First-principles data

BiRuAl2O6 (R3) by AM05 → density of electronic states g(E) within roughly 0.2 eV on either side of the Fermi level 0.446 states/eV per atom, spin polarisation of the electronic states near the Fermi level -92.07 %, maximum local spin moment 0.762 μ_B
Cd₂AsF (R3m, #160), P = 2 GPa by r2SCAN+D4 (remark: doubtful) → density of electronic states g(E) within roughly 0.2 eV on either side of the Fermi level 0.009 states/eV per atom
Au2Ag3Zn3 (P4mm) by PBEsol (remark: doubtful) → density of electronic states g(E) within roughly 0.2 eV on either side of the Fermi level 0.278 states/eV per atom
Zr₂TiVSi₄ (Pmmm, #47), P = 2.5 GPa by WC → density of electronic states g(E) within roughly 0.2 eV on either side of the Fermi level 0.536 states/eV per atom
In₂GaNAs₂ (P3m1, #156), P = 4.5 GPa by r²SCAN → density of electronic states g(E) within roughly 0.2 eV on either side of the Fermi level 0.154 states/eV per atom
Ti₂CS₂ (I4/mmm, #139), biaxially strained by +1% in the (001) plane by optB88-vdW (remark: doubtful) → density of electronic states g(E) within roughly 0.2 eV on either side of the Fermi level 0.272 states/eV per atom
MgLi (Pm3̄m, #221), at the lattice parameters of MgAg by PBE → density of electronic states g(E) within roughly 0.2 eV on either side of the Fermi level 0.401 states/eV per atom, mean Fermi velocity ⟨vF⟩ 9.255 10⁵ m/s, polycrystalline shear modulus in the Voigt-Reuss-Hill approximation 20.63 GPa, Hill-averaged Young's modulus 51.80 GPa, second-order elastic constant C11 48.77 GPa, second-order elastic constant C12 28.56 GPa
ordered Sn₀.₅Ge₀.₅ (R3m, #160) by PBE → density of electronic states g(E) within roughly 0.2 eV on either side of the Fermi level 0.115 states/eV per atom
ordered Sr₀.₅Ca₀.₅MnO₃ (Fm3̄m, #225) by PBE (remark: not the ground state; doubtful) → density of electronic states g(E) within roughly 0.2 eV on either side of the Fermi level 0.175 states/eV per atom, spin polarisation of the electronic states near the Fermi level 97.28 %
CoPd₃Ni₂Si₃ (I4̄m2, #119), P = 6 GPa by r²SCAN → density of electronic states g(E) within roughly 0.2 eV on either side of the Fermi level 0.607 states/eV per atom
MnZn3 (P-6m2) by PBEsol (remark: not the ground state) → density of electronic states g(E) within roughly 0.2 eV on either side of the Fermi level 0.540 states/eV per atom, mean Fermi velocity ⟨vF⟩ 4.271 10⁵ m/s, spin polarisation of the electronic states near the Fermi level -22.46 %, maximum local spin moment 1.902 μ_B, total energy with respect to the P63/mmc structure 59.29 meV/atom [measured: MnZn3 (α): ordered moment = 2.5 μB (for Mn, neutron diffraction)]
ScB3N4 (Imm2), on the lattice of AlB3N4 by PBE+D3(BJ) → density of electronic states g(E) within roughly 0.2 eV on either side of the Fermi level 0.210 states/eV per atom